- GaN(10-10) surface with every topmost Ga capped by one OH and every topmost N by one H, N atom (in C8H25HfN4; bonded to 2 C and Hf; one of 3 alike) of reacted Hf(NMe2)4 (split into C6H18HfN3 (on O) and C2H7N (with H from the slab, with no bond to the surface)), areal coverage of 1.01 per square nanometer: r2SCAN on r2SCAN+rVV10 geometries (remark: other products may be lower) ground-state Bader charge of N -1.27 e, Bader charge on N in the core-hole state, including the charge of the hole -1.19 e, Bader electrons gained by the adsorbate upon core-hole creation (overestimates the charge transfer) 0.13, peak-to-peak variation of the initial-state nitrogen 1s shift among like atoms 0.10 eV